Compound, System, Functional, Remark, Thermochemical threshold energy at 0 K [eV]
gas-phase dissociative electron attachment e⁻ + Sb(vinyl)3 → Sb(vinyl)2 + C2H3⁻, -, PBE0-D3(BJ)//ωB97X-D3(BJ), not checked against measurements, 2.08
gas-phase dissociative ionization e⁻ + Zn(allyl)Cl → Zn(allyl)⁺ + Cl + 2 e⁻, -, B2GP-PLYP-D3(BJ)//ωB97X-D3(BJ), not checked against measurements, 11.38
electron-attachment-induced fragmentation of vapor-phase SbH2F into SbH2⁻ and neutral F, -, CCSD(T)//ωB97X-D3(BJ), not checked against measurements, 3.03
gas-phase dissociative ionization e⁻ + WO2(OMe)2 → WO(OMe)2⁺ + O + 2 e⁻, -, PBE0-D3(BJ)//ωB97X-D3(BJ), not checked against measurements, 14.05
the gas-phase dissociative electron attachment e⁻ + MoF3Cl3 → MoF2Cl3 + F⁻, -, r²SCAN-D4//ωB97X-D3(BJ), not checked against measurements, 0.18
gas-phase dissociative ionization e⁻ + CF3CF=CHF → CHF=CF⁺ + CF3 + 2 e⁻, "parent molecule: (Z)-1,2,3,3,3-pentafluoropropene", B2GP-PLYP-D3(BJ)//ωB97X-D3(BJ), this method's mean absolute error is over its lab check's limit; a ground state's spin is unsure, 14.40
electron-attachment-induced fragmentation of vapor-phase TeOBr into TeBr⁻ and neutral O, -, PBE0-D3(BJ)//ωB97X-D3(BJ), not checked against measurements, 1.21
gas-phase dissociative ionization e⁻ + AlH2(NEt2) → AlH2 + NEt2⁺ (rearranged) + 2 e⁻, -, ωB97M-V//ωB97X-D3(BJ), not checked against measurements, 9.15
the gas-phase dissociative electron attachment e⁻ + APTES → CH3CH2OSi(CH2CH2)(OCH2CH3)2 + CH2NH2⁻, parent molecule: (3-aminopropyl)triethoxysilane, PBE0-D3(BJ)//ωB97X-D3(BJ), not checked against measurements, 3.94
gas-phase dissociative ionization e⁻ + GeMe → Ge + CH3⁺ + 2 e⁻, -, PBE0-D3(BJ)//ωB97X-D3(BJ), not checked against measurements; an atom's spin-orbit lowering may be too small, 12.59
electron ionization of gaseous Ti(SiH3)Cl3 with neutral loss of TiCl3 to leave SiH3⁺ and 2 free electrons, -, PBE0-D3(BJ)//ωB97X-D3(BJ), not checked against measurements, 9.84
Br⁻ + YBr⁺ ion-pair channel of gas-phase YBr2 under electron impact, -, B2GP-PLYP-D3(BJ)//ωB97X-D3(BJ), not checked against measurements, 7.61
Cl-atom loss on electron ionization of gaseous VOCl (products: VO⁺ + Cl + 2 e⁻), -, r²SCAN-D4//ωB97X-D3(BJ), not checked against measurements, 11.88
gas-phase dissociative ionization e⁻ + tBu → Me2C=CH2 + H⁺ + 2 e⁻, parent molecule: tert-butyl radical, r²SCAN-D4//ωB97X-D3(BJ), not checked against measurements, 15.35
gas-phase dissociative ionization e⁻ + Si(NMe2)2(NEtMe) → Si(NMe2)2 + NEtMe⁺ (rearranged) + 2 e⁻, -, r²SCAN-D4//ωB97X-D3(BJ), not checked against measurements, 7.37
"electron-impact ionization of GaH3(PH3)(g) with fragmentation (ion: GaH3⁺ as weakly associated fragments, neutral: PH3, outgoing electrons: 2)", -, ωB97M-V//ωB97X-D3(BJ), not checked against measurements, 10.67